compound & case & functional & remark & quadrupole coupling C_Q of ¹⁷O [MHz] & field-gradient asymmetry η \\
\hline
melt-quenched amorphous InGaZnO4 (quench rate 270 K/ps) & O atom (bonded to 2 In and 1 Zn at 1.86 to 2.10 Å), melt-quench model no. 8, without defects & r²SCAN & such values missed their lab check; a learned potential made the glass & 3.88 & 0.32 \\